Calculated properties

Calculations on orthorhombic MgCrPBr [#25] with DFT (PBEsol) yield a mean atomic volume of 24.3 Å³ per atom.
With DFT-LDA, we obtain for trigonal titanium chromium antimonide TiCrSb2 [#164] (remark: doubtful) a density of electronic states g(E) within roughly 0.2 eV on either side of the Fermi level of 0.578 states/eV per atom and a spin polarization near the Fermi level of -15.73 %.